Compound	Functional	Remark	Distance to the nearest Rh atom (at its lowest site) [Å]	Height above the clean surface's outermost atom (at its lowest site) [Å]	Bader charge (at its lowest site) [e]	Magnitude of its Hirshfeld spin moment (at its lowest site) [μB]
lone Cr ad-atom on Rh(100)	r²SCAN+rVV10	the program warned about an electronic state; functionals disagree on its spin	2.53	1.70	0.76	3.76